Computed values

Q: What does revPBE give for the ScTaB2 (100) surface (Pmn2_1, no. 31) (9.4 Å slab)?
A: The density of states within about 0.2 eV of the Fermi level is 0.536 states/eV per atom.

Task: estimate the WC result for the ZnPb (110) surface (Pm-3m, no. 221) (12.9 Å slab).
Answer: density of states within about 0.2 eV of the Fermi level 0.502 states/eV per atom

Q: What does DFT (LDA) give for a (100)-oriented slab of HfTiSi2 (ca. 7 Å thick, in the ordered crystal's own setting)?
A: The density of states within about 0.2 eV of the Fermi level is 0.605 states/eV per atom.

Task: estimate the DFT (PBEsol) result for the IrCoSi4 (101) surface (P4/mmm, no. 123) (12.8 Å slab).
Answer: density of states within about 0.2 eV of the Fermi level 0.346 states/eV per atom

Task: estimate the DFT (PBEsol) result for the (110) surface of rock-salt InN (Fm-3m) (8.2 Å film).
Answer: density of states within about 0.2 eV of the Fermi level 0.245 states/eV per atom

Q: What does r2SCAN+rVV10 give for PdTe2 (P-3m1, no. 164)?
A: The density of states within about 0.2 eV of the Fermi level is 0.472 states/eV per atom and the mean Fermi velocity is 6.549 10⁵ m/s.

Task: estimate the DFT (PBE) result for Heusler FeCo2Ge (Fm-3m) (remark: doubtful).
Answer: density of states within about 0.2 eV of the Fermi level 0.611 states/eV per atom and spin polarisation near the Fermi level -38.48 %

Q: What does vdW-DF2 give for the MnSb (10-10) surface (P6_3/mmc, no. 194) (6.9 Å slab)?
A: The density of states within about 0.2 eV of the Fermi level is 0.596 states/eV per atom, the spin polarisation near the Fermi level is 12.85 % and the largest spin moment on one atom is 3.480 μB.

Task: estimate the r2SCAN+D3(BJ)-ATM result for the HfTiGeSi3 (100) surface (C2, no. 5) (8.6 Å slab) (remark: doubtful).
Answer: density of states within about 0.2 eV of the Fermi level 0.400 states/eV per atom

Task: estimate the DFT (r2SCAN) result for Heusler-type Mn3Si.
Answer: density of states within about 0.2 eV of the Fermi level 0.451 states/eV per atom, mean Fermi velocity 2.863 10⁵ m/s, spin polarisation near the Fermi level -87.35 % and largest spin moment on one atom 1.709 μB
Experiment gives Mn3Si (Fm-3m) an ordered moment of 1.7 μB (DO3, for Mn, B site, neutron diffraction).

Task: estimate the DFT (LDA) result for VNiSi (F-43m, no. 216).
Answer: density of states within about 0.2 eV of the Fermi level 1.404 states/eV per atom, mean Fermi velocity 1.348 10⁵ m/s, spin polarisation near the Fermi level 75.88 % and largest spin moment on one atom 0.705 μB

Task: estimate the DFT (LDA) result for Bi2SbGaTe6 (Cm, no. 8) (remark: doubtful).
Answer: density of states within about 0.2 eV of the Fermi level 0.150 states/eV per atom

Q: What does DFT (PBEsol) give for the (110) surface of Ni2Cu3 (I4/mmm) (7.0 Å film) (remark: doubtful)?
A: The density of states within about 0.2 eV of the Fermi level is 1.009 states/eV per atom.

Q: What does DFT (r2SCAN) give for the B2 MnPd (110) surface (8.7 Å slab) (remark: not the ground state)?
A: The density of states within about 0.2 eV of the Fermi level is 0.483 states/eV per atom, the spin polarisation near the Fermi level is -43.35 % and the largest spin moment on one atom is 4.244 μB.

Q: What does DFT (PBEsol) give for the VW2CN2 (010) surface (Amm2, no. 38) (5.7 Å slab)?
A: The density of states within about 0.2 eV of the Fermi level is 0.609 states/eV per atom.

Q: What does DFT (LDA) give for TiSe (Pnma, no. 62) (remark: doubtful: the cells may differ in a second way, such as a distortion that only some of them made, so their differences needn't come from the stated change)?
A: The density of states within about 0.2 eV of the Fermi level is 0.547 states/eV per atom.

Task: estimate the DFT (PBE) result for a (110) film of Li3Mg2 (about 9 Å thick, with Sc for the outermost Li).
Answer: density of states within about 0.2 eV of the Fermi level 1.016 states/eV per atom

Q: What does DFT (PBEsol) give for the hcp Ni (0001) surface (8.2 Å slab)?
A: The density of states within about 0.2 eV of the Fermi level is 2.074 states/eV per atom, the spin polarisation near the Fermi level is -83.00 % and the largest spin moment on one atom is 0.693 μB.

Task: estimate the DFT (PBEsol) result for the MnFeNi (11-20) surface (P3m1, no. 156) (3.6 Å slab) (remark: doubtful).
Answer: density of states within about 0.2 eV of the Fermi level 1.831 states/eV per atom

Task: estimate the r2SCAN+rVV10 result for the L12 AlFe3 (111) surface (8.3 Å slab).
Answer: density of states within about 0.2 eV of the Fermi level 0.683 states/eV per atom, spin polarisation near the Fermi level -66.93 % and largest spin moment on one atom 2.714 μB

Task: estimate the DFT (PBEsol) result for a (001)-oriented slab of NiGe (thickness of about 9 Å, with substitution of the outermost Ge by Al) (remark: doubtful).
Answer: density of states within about 0.2 eV of the Fermi level 0.411 states/eV per atom

Task: estimate the DFT (PBEsol) result for the (100) surface of Ti4CN (Cmmm) (14.1 Å film).
Answer: density of states within about 0.2 eV of the Fermi level 0.769 states/eV per atom

Q: What does optB88-vdW give for NbRh (P4/mmm, no. 123)?
A: The density of states within about 0.2 eV of the Fermi level is 0.839 states/eV per atom and the mean Fermi velocity is 6.090 10⁵ m/s.

Task: estimate the revPBE result for the FeB-type YPt (100) surface (Pnma, no. 62) (10.4 Å slab).
Answer: density of states within about 0.2 eV of the Fermi level 0.662 states/eV per atom